Computed values

Compound & Space group & Functional & Refractive index n & Birefringence δ & observed \\
\hline
YBO₃ & R3̄c & r2SCAN, of the electrons alone, at long wavelengths & 1.784 & 0.078 & - \\
beta-GaO(OH) & - & r2SCAN, of the electrons alone & 1.909 & 0.014 & GaO(OH) (orthorhombic, Pnma): refractive index = 1.84 \\